Formula; Space group; Method; net magnetic moment μ [μ_B/atom]
LiCa3La3Mg6Au8Te6; #129; PBEsol; 0.0
YRuBeB; #33; r2SCAN; 0.0
K2SnSi3O9·H2O; #19; r2SCAN; 0.0
tin(II) oxide (SnO); #64; rev-vdW-DF2; 0.0
Ba2SiSb2As2; #43; r2SCAN; 0.0
Rb6PdGe4Cl24; C2/m; r2SCAN+rVV10; 0.0
MnZrSe2; #187; revTPSS; 0.0
Tl2PtSe2; Pbam; r2SCAN+rVV10; 0.0